* Pt3HgGa2 (P6/mmm): r2SCAN net spin moment 0.00 μ_B/atom
* ZrSnF6 (Fm-3m): r2SCAN net spin moment 0.00 μ_B/atom
* Pt2AgH (P3m1): r2SCAN net spin moment 0.00 μ_B/atom
* zirconium tritelluride (Cmcm): vdW-DF3-opt2 net spin moment 0.00 μ_B/atom
* SrCuGe3 (I4mm): PBEsol net spin moment 0.00 μ_B/atom
* I2 Se1 Y3 (R-3m): r²SCAN+rVV10 net spin moment 0.00 μ_B/atom
* MnAs2 (manganese arsenide) (I2_12_12_1): r²SCAN+rVV10 net spin moment 0.00 μ_B/atom
* CaNd3ON3 (P4/mmm): PBE (remark: 4f moments left out) net spin moment 0.00 μ_B/atom
* intermetallic Zr4PdCd (P4/mmm): r2SCAN net spin moment 0.00 μ_B/atom
* osmium monoboride (P-6m2): HSE06 net spin moment 0.00 μ_B/atom
* intermetallic LiAl5 (Cmmm): r2SCAN net spin moment 0.00 μ_B/atom
* Y2Al2O5Cl2 (I4/mmm): r²SCAN+D4 net spin moment 0.00 μ_B/atom
* 1T-titanium ditelluride (P-3m1): r2SCAN net spin moment 0.00 μ_B/atom
* dicalcium plumbide (Pnma): r2SCAN net spin moment 0.00 μ_B/atom
* Cl3 Ge1 Li1 (R-3): r2SCAN net spin moment 0.00 μ_B/atom
* Cs2KSb (cesium potassium antimonide) (P6_3/mmc): r²SCAN+rVV10 net spin moment 0.00 μ_B/atom